compound, symmetry, system, theory, remark, computed band gap [eV], measured
AgCu2Au, #156, -, revPBE, -, 0.00, -
ScInN2, #166, -, DFT-PBE, -, 1.85, -
Ga3Al2P5, #8, "uniaxial strain ∥ [100]: -3%, transverse dimensions constant", HSE06@PBE, -, 1.94, -
tantala, #8, "[001], [010] shear strain component = +1.5%", HSE06@PBE, -, 5.05, unstrained Ta2O5 (phase not stated): band gap = 4.1 eV (approximate value)
Li6CoMnN4, #23, -0.75% equibiaxial strain in (001), r2SCAN+rVV10, doubtful, 0.00, -
Sr2TiRuO6, #123, at a pressure of 6 GPa, DFT-HSE06, -, 0.00, -
beta-beryllium oxide, -, +1% equibiaxial strain in (001), PBEsol+D3, -, 6.97, unstrained BeO (P63mc): band gap = 10.6 eV
alpha-quartz silica, #154, -1% equibiaxial strain in (0001), HSE06@PBE, -, 7.58, "unstrained SiO2 (quartz, P3121): band gap = 9.0 eV (approximate)"
HfTiS4, #164, uniaxial strain ∥ [0001]: +1.2%, optB88-vdW, -, 0.38, -
MgZnIn4O8, #216, lattice parameters set to ZnCdIn4O8 values, DFT-PBE, -, 1.31, -
RePdAs, #157, lattice parameters set to MnPdAs values, DFT-PBE, -, 0.00, -
Mg3Cd2Zn3O8, P3m1, -1.5% uniaxial strain along [1-100], PBE+D3, -, 0.68, -
In3Ga2As5, Cm, "-3% biaxial strain in the (100) plane, other dimensions held", DFT (LDA), -, 0.00, -
Ta2SiGe, #25, uniaxial strain ∥ [010]: +1.5%, DFT-PBEsol, -, 0.00, -
dolomite-type CaB2SnO6, -, at a pressure of 3 GPa, DFT-PBEsol, -, 4.09, -
Pb2HfTiO6, #160, "+1.5% biaxial strain in (11-20), no Poisson relaxation", GLLB-SC, -, 4.28, -
La2Y2Lu2O9, #156, uniaxial strain ∥ [0001]: +2.4%, DFT-PBEsol, -, 3.51, -
InGaS2, #187, -, r2SCAN+D3(BJ), -, 1.42, -
MnFe6Pt, #65, -, DFT-r2SCAN, -, 0.00, -
rutile germania, -, -3% equibiaxial strain in (001), HSE06@PBE, -, 3.29, "unstrained GeO2 (rutile, P42/mnm): band gap = 4.68 eV"
InAlN2, #156, -, mBJ, -, 1.54, "Al0.5In0.5N (alloy, wurtzite, P63mc): optical gap = 2.56 eV (film, sputtered on sapphire, degenerate n-type 10^20-10^21 cm-3, Burstein-Moss shifted)"
inverse perovskite strontium lithium hydride, #221, -, GW (G₀W₀@PBEsol), -, 3.49, -
Hf6TiC7, #166, -, PW91, -, 0.00, -
Ga3InSb4, #215, -, DFT-PBEsol, -, 0.00, "Ga0.75In0.25Sb (alloy, F-43m): band gap = 0.5 eV (polycrystal, 300 K, electrical and optical)"
Mg2AsI, R3m, -, vdW-DF, -, 0.86, -
rutile titanium dioxide, #136, at a pressure of 12 GPa, PBE0, -, 4.15, "TiO2 (rutile, P42/mnm) at ambient pressure: band gap = 3.03 eV"
MgSnS2, -, sheet, HSE06@PBE, -, 2.24, -
IrAgO3, #227, -, DFT-r2SCAN, -, 0.00, -
SnSi3C2Ge2, Pmm2, "+3% biaxial strain in the (001) plane, other dimensions held", DFT-r2SCAN, -, 0.00, -
Ti3Bi, #194, +2% equibiaxial strain in (0001), PW91+SOC, -, 0.00, "unstrained Ti3Bi (phase not stated): band gap = 0 eV (a metal, no gap)"
Li2NbBiO6, #146, uniaxial strain ∥ [1-100]: -2.4%, HSE06@PBE, -, 2.92, -
NbSi6C7, R3m, on the lattice of GeSi6C7, DFT-PBE, -, 0.00, -